{"compound": "In5BAs6", "space_group": "Pm", "method": "TASK", "computed Eg [eV]": 0.15}
{"compound": "ThNa₂As₂", "space_group": "P3̄m1", "system": "on the lattice of Na2ThP2", "method": "r2SCAN+SOC", "computed Eg^dir [eV]": 1.760}
{"compound": "Sn₂FeBa₃O₉", "space_group": "P3̄m1", "system": "at 10 GPa", "method": "PBEsol+SOC", "density of states within about 0.4 eV of the Fermi energy [states/eV per atom]": 0.206, "maximum absolute local orbital moment [Bohr magnetons]": 0.012}
{"compound": "TiVCr", "space_group": "Imma", "method": "PBEsol", "atomic volume [Å^3/atom]": 13.7}
{"compound": "Fe₂V", "space_group": "Fd3̄m", "method": "PBEsol+SOC", "remark": "doubtful", "net magnetization [μB per atom]": 0.30}
{"compound": "Li₂RbTlTe₂", "space_group": "P4mm", "method": "HSE06", "computed Eg [eV]": 1.92}
{"compound": "CuFe₂ScZr₂", "space_group": "I4mm", "system": "+3.6% biaxial strain in the (110) plane, other dimensions held", "method": "PET-OMAD-S (machine-learned potential)", "E_strained − E_unstrained [meV/atom]": 34.00, "mean in-plane stress (negative in compression) [GPa]": 9.017}
{"compound": "Bi₂SnAgTe₄", "space_group": "P2/m", "method": "PET-MAD-S 1.6 (machine-learned potential)", "K0 [GPa]": 44}